{"formula": "the intermediate in the aqueous oxidation of the Ge-Si bond of GeH2(OH)-SiH3 (a cluster model of SiGe) by H2SO5", "case": "3 further explicit waters, etchant at 1 mol/L, its parts already together, multistep oxidation; at this point: with the bond whole", "xc": "B3LYP-D4/C-PCM", "Ge–Si distance to the leaving group [Å]": 2.385}
{"formula": "fourth intermediate in the aqueous oxidation of the Ge-Si bond of Ge(OH)F2-SiH3 (a cluster model of SiGe) by H2O2", "case": "3 further explicit waters, etchant at 1 mol/L, multistep oxidation; at this point: with the bond broken and nothing in its place", "xc": "B3LYP-D4/C-PCM", "Ge–Si distance to the leaving group [Å]": 5.512}
{"formula": "transition state in the aqueous oxidation of the Ge-Si bond of GeH(SiH3)2-SiH3 (a cluster model of SiGe) by peracetic acid with HF", "case": "3 further explicit waters, etchant at 1 mol/L, its parts already together, one-step oxidation; at this point: Ge-O forms, Si-O forms, Ge-Si breaks, O-O breaks and 4 H transfers", "xc": "B3LYP-D4/C-PCM", "Ge–Si distance to the leaving group [Å]": 2.500, "magnitude of the unstable-mode frequency [1/cm]": 482, "length of the forming Ge–O bond [Å]": 2.667, "bond angle between the attacking and departing groups [°]": 42}